First-principles data

| Crystal | Space group | Case | Theory | Remark | Result |
|---|---|---|---|---|---|
| cubic CoSi2 | Fm-3m | cubic fluorite, shear plane (001), shear direction [100], all other σij = 0 | r²SCAN | past the first instability in r2SCAN | lowest vibrational frequency of a small supercell strained 10.5% in shear (rigid translations removed, imaginary shown as negative) -2.03 THz; lowest vibrational frequency of a small supercell strained 14% in shear (rigid translations removed, imaginary shown as negative) -3.53 THz; lowest vibrational frequency of a small supercell strained 17.5% in shear (rigid translations removed, imaginary shown as negative) -4.97 THz; lowest vibrational frequency of a small supercell strained 28% in shear (rigid translations removed, imaginary shown as negative) -6.22 THz |
| hexagonal GaN | P63mc | wurtzite, [0001] tension at a fixed hydrostatic pressure of 4 GPa, other stress components relaxed, stress and strain relative to the hydrostatic state | r²SCAN | - | frequency of the softest non-translational phonon mode in a small supercell under 12.5% tensile strain (negative values denote imaginary modes) 3.00 THz |